{"formula": "MnAl", "sg": "P4/mmm, No. 123", "case": "↑↑ spin arrangement", "xc": "PBEsol+SOC", "electronic density of states near the Fermi level (within about 0.4 eV) [states/eV per atom]": 0.594, "maximum spin magnetic moment on a single atom [μB]": 2.269, "maximum absolute m_orb over all atomic sites [μB]": 0.029, "experiment": "MnAl (τ, P4/mmm): ordered moment 1.94 μB (for Mn)"}
{"formula": "TaW4MoC6", "sg": "P3m1", "xc": "DFT (PBEsol)", "electronic density of states near the Fermi level (within about 0.4 eV) [states/eV per atom]": 0.428}
{"formula": "MgHf₂Ni₉", "sg": "P4/mmm, No. 123", "xc": "BEEF-vdW", "electronic density of states near the Fermi level (within about 0.4 eV) [states/eV per atom]": 0.802, "spin polarization P close to the Fermi level [%]": -19.84, "maximum spin magnetic moment on a single atom [μB]": 0.339}
{"formula": "Ir7Co", "sg": "I4/mmm", "xc": "HSE06 hybrid DFT", "electronic density of states near the Fermi level (within about 0.4 eV) [states/eV per atom]": 0.654, "maximum spin magnetic moment on a single atom [μB]": 2.428}